Crystal, Space group, Case, Method, Remark, Result, measured
Rb2HgO2, "I4/mmm, #139", "(110)-oriented surface, 11.6 Å film", LDA, -, electron affinity 2.19 eV, -
Pt2Ge, "P31m, #157", "nickel replacing platinum (11-fold site), 1 in 18", HSE06, -, density of states within about 0.4 eV of the Fermi level 0.160 states/eV per atom, -
Ga2AlAsSb2, P2, -, DD-RSH-CAM, -, computed widest gap near the Fermi level 0.944 eV; computed gap between filled and empty levels 0.944 eV, -
SrCuNiF6, "C2, #5", "neutral copper self-interstitial, 27-atom cell, from the pure elements", PBEsol, -, defect formation energy 1.43 eV, -
BaGaTaO5, "C2/c, #15", -, HSE06, -, computed smallest direct gap 5.132 eV, -
SrFeB, "P4/nmm, #129", "(100)-oriented surface, 7.4 Å film", PET-OMat-S (machine-learned potential), -, surface energy 1.13 J/m2, -
Ca2GaAl2, C2/m, "Zn substituting for Ga, 1 in 6", r2SCAN, -, substitution energy 0.53 eV, -
ZrAu2, I4/mmm, "(100) surface, 7.1 Å film", LDA, -, work function 3.80 eV, -
Zr5TaSb2, C2/c, "Pb substituting for Sb, 1 in 8", HSE06, -, density of states within about 0.4 eV of the Fermi level 0.637 states/eV per atom, -
Mg4Rh2SnGe, "P-6m2, #187", "(11-20)-oriented surface, 4.4 Å film", r2SCAN, -, computed band gap 0.00 eV, -
InGeBr3, "R-3, #148", -, r2SCAN, -, hole mass (harmonic mean over directions) 0.438 m_e, -
Co4Pd2Ni, "R3m, #160", -, EAM (force field), -, volume 12.4 Å³/atom, -
PtAu8, I4/mmm, -, EAM (force field), -, volume 16.8 Å³/atom, -
Zr2TaSe5Te, "Cm, #8", -, rVV10, -, density of states within about 0.4 eV of the Fermi level 0.423 states/eV per atom; shear modulus (Hill average) 21.91 GPa; Young's modulus (Hill average) 54.33 GPa; Poisson's ratio (Hill average) 0.240, -
Mg3S2Se, "Immm, #71", "(100)-oriented surface, 7.4 Å film", HSE12s, doubtful: it includes the strain energy of another functional's geometry, surface energy 0.84 J/m2, -
MnCo3Ni6, "P2_1/m, #11", -, r2SCAN, -, density of states within about 0.4 eV of the Fermi level 0.822 states/eV per atom; spin polarisation near the Fermi level -61.90 %; largest spin moment on one atom 3.615 μB, -
V8N, P42/mnm, -, r2SCAN+D3(BJ), -, density of states within about 0.4 eV of the Fermi level 0.964 states/eV per atom, -
SrAg3Al2, P6/mmm, "In substituting for Ag, 1 in 18", HSE06, -, substitution energy 0.00 eV, -
PbO2, Pnma, "(100) surface, 8.1 Å film", WC, -, computed band gap 0.00 eV, "bulk PbO2 (β, P42/mnm): optical gap = 1.7 eV"
Rb2NiAs2, "C2/c, #15", "cobalt replacing nickel, 1 in 6", AK13, -, net spin moment of the cell 1 μB; largest spin moment on one atom 1.185 μB, -
Si6CGe5, "C222, #21", "neutral missing silicon atom (next to 4 Ge), 24-atom cell, from the pure elements", r2SCAN, doubtful, defect formation energy 2.52 eV, -
Cs2Pt2NiSe4, Fmmm, "(110) surface, 8.5 Å film", r2SCAN+rVV10, -, surface energy 0.96 J/m2, -
Y4ScS4, "I4/m, #87", "(110)-oriented surface, 11.9 Å film", HISS, -, computed band gap 0.00 eV, -
CaPt2GaSn, "P4/nmm, #129", -, r2SCAN, -, computed band gap 0.00 eV, -